Simulation summary

Within HSE, Zn substituting for Ga at the NiAl(001)/GaAs(001) interface (1.56×10¹⁴ atoms/cm²) (remark: a nearly equal site gives another shift; the reference site may not be converged; a lone dopant may differ; an idealized interface; the same calculation in r2SCAN failed its lab check on Si and Ge) is found to have a bulk-to-interface segregation energy ΔE_seg (GaAs bulk reference) of -0.78 eV.